- calcium aluminum niobium oxide Ca2AlNbO6 (space group No. 225): HSE06 computed electronic band gap 4.54 eV
- CdHg2Te2Se (space group No. 36): HSE06 computed electronic band gap 0.42 eV
- YAsO3 (space group No. 62): HSE06 computed electronic band gap 3.75 eV
- La2SbH3 (space group No. 12): r²SCAN computed electronic band gap 0.97 eV
- ZnCd7Cu16Si8S32 (space group No. 8): HSE06 computed electronic band gap 2.37 eV
- Sr3Al2O6 (space group P21): HSE06 computed electronic band gap 4.65 eV; vs experimental value: Sr3Al2O6 (Pa-3): band gap = 6.3 eV
- ZnCu2GeTe2S2 (space group No. 5): HSE06 computed electronic band gap 0.81 eV
- SnCd2GeP4 (space group No. 82): evGW0 computed electronic band gap 1.49 eV
- Co2MnSn (space group Fm-3m): r²SCAN computed electronic band gap 0.00 eV
- MoBi8As7S24 (space group No. 1): HSE06 computed electronic band gap 1.58 eV
- radium scandium oxide RaSc2O4 (space group No. 62): r²SCAN computed electronic band gap 3.64 eV
- magnesium cadmium zinc telluride MgCdZn2Te4 (space group No. 82): HSE06 computed electronic band gap 2.31 eV